Fe₂CaPN (space group Cmcm) was studied in r²SCAN, where its mean phonon frequency equals 295 cm-1, its Debye temperature of the mean phonon frequency equals 566 K, its widest phonon gap equals 311 cm-1, its zero point energy equals 54.9 meV/atom and its isochoric specific heat at 298 K equals 0.528 J/(g K).
Within r²SCAN, SrZr(PO4)2 (space group P-1) is found to have a mean phonon frequency (Sr) of 114 cm-1, a mean phonon frequency (Zr) of 233 cm-1, a mean phonon frequency (P) of 646 cm-1 and a mean phonon frequency (O) of 506 cm-1.
Within r²SCAN, stenonite (Sr₂AlCO₃F₅) is found to have a mean phonon frequency (Sr) of 138 cm-1, a mean phonon frequency (Al) of 463 cm-1, a mean phonon frequency (C) of 1018 cm-1, a mean phonon frequency (O) of 517 cm-1 and a mean phonon frequency (F) of 310 cm-1.
Within r²SCAN, Mg(OH)F (space group Pnma) is found to have a mean phonon frequency (Mg) of 338 cm-1, a mean phonon frequency (O) of 449 cm-1, a mean phonon frequency (H) of 1674 cm-1 and a mean phonon frequency (F) of 289 cm-1.
τ-Ni₂₀Hf₃B₆ was studied in r²SCAN, where its mean phonon frequency (Hf) equals 128 cm-1, its mean phonon frequency (Ni) equals 215 cm-1 and its mean phonon frequency (B) equals 484 cm-1.
Within r²SCAN, AgRhTeO6 (space group P-31c) is found to have a mean phonon frequency of 353 cm-1, a Debye temperature of the mean phonon frequency of 678 K, a widest phonon gap of 39 cm-1, a zero point energy of 65.7 meV/atom and an isochoric specific heat at 298 K of 0.395 J/(g K).
Within r2SCAN+rVV10, Sr2CaBiN (space group P4/mmm) is found to have a mean phonon frequency (Sr) of 118 cm-1, a mean phonon frequency (Ca) of 160 cm-1, a mean phonon frequency (Bi) of 67 cm-1 and a mean phonon frequency (N) of 338 cm-1.
Y₆Sr₂BaO₁₂ (space group P6̄) was studied in r²SCAN, where its mean phonon frequency (Ba) equals 86 cm-1, its mean phonon frequency (Sr) equals 149 cm-1, its mean phonon frequency (Y) equals 194 cm-1 and its mean phonon frequency (O) equals 366 cm-1.
vanadium antimonate (VSbO₄) (space group I4₁md) was studied in r²SCAN, where its mean phonon frequency equals 404 cm-1, its Debye temperature of the mean phonon frequency equals 775 K, its widest phonon gap equals 30 cm-1, its zero point energy equals 75.1 meV/atom and its isochoric specific heat at 298 K equals 0.457 J/(g K).
Within r2SCAN+rVV10, gallium sesquitelluride (Ga₂Te₃) (space group I4₁md) is found to have a mean phonon frequency (Ga) of 162 cm-1 and a mean phonon frequency (Te) of 101 cm-1.
Within r2SCAN+rVV10, MgBi₄Te₇ (space group P3̄m1) is found to have a mean phonon frequency (Bi) of 70 cm-1, a mean phonon frequency (Mg) of 169 cm-1 and a mean phonon frequency (Te) of 91 cm-1.
SmSF (space group P4/nmm) was studied in r²SCAN, where its mean phonon frequency (Sm) equals 125 cm-1, its mean phonon frequency (S) equals 250 cm-1 and its mean phonon frequency (F) equals 271 cm-1.
Within r²SCAN, rock-salt ScSe (space group Fm-3m) is found to have a mean phonon frequency (Sc) of 151 cm-1 and a mean phonon frequency (Se) of 156 cm-1.
Within r²SCAN, cobaltous iodate (Co(IO₃)₂) (space group P2₁) is found to have a mean phonon frequency (Co) of 197 cm-1, a mean phonon frequency (I) of 196 cm-1 and a mean phonon frequency (O) of 402 cm-1.
1T-chromium diselenide was studied in r2SCAN+rVV10, where its mean phonon frequency (Cr) equals 184 cm-1 and its mean phonon frequency (Se) equals 143 cm-1.
cadmium hexacyanoosmate(II) (Cd₂Os(CN)₆) (space group P3̄1m) was studied in r²SCAN, where its mean phonon frequency (Cd) equals 108 cm-1, its mean phonon frequency (Os) equals 166 cm-1, its mean phonon frequency (C) equals 747 cm-1 and its mean phonon frequency (N) equals 554 cm-1.